Computed values

At the r2SCAN+rVV10 level, FeNaK2O3 [Cmme] shows a largest spin moment on one atom of 3.649 μB.
At the SG4 level, the (100) Cu4Mg2Ca surface [I4/mmm] (9.9 Å thick) shows a work function of 3.89 eV.
According to HSE06, the (001) surface of GaP [P42/mnm] (3.8 Å film) has a calculated smallest direct gap of 3.074 eV. As measured, bulk GaP (F-43m) has a smallest direct gap of 2.78 eV (298 K, at zone centre).
At the MACE-MPA-0 (machine-learned potential) level, a neutral vacancy on the Ni sublattice (V_Ni) in NiMg [P63/mmc] (Ni-rich environment, 36 atoms per supercell) shows a formation energy of 1.10 eV.